wurtzite ZnO (space group P63mc), Ag on Zn's site next to S on O's site, charge -1 | r²SCAN | Bader charge of Zn (one atom 3.8 Å from the defect's centre): 1.26 e | Bader charge of Zn (one atom 3.9 Å from the defect's centre): 1.26 e | Bader charge of O (mean over 2 atoms 4.4 Å from the defect's centre): -1.27 e | Bader charge of O (one atom 5.0 Å from the defect's centre): -1.28 e | Bader charge of O (one atom 5.3 Å from the defect's centre): -1.28 e